Simulation summary

CrNbS4 [Cmmm, No. 65], -1% [001] uniaxial strain | GGA-PBEsol | volume 18.2 Å³/atom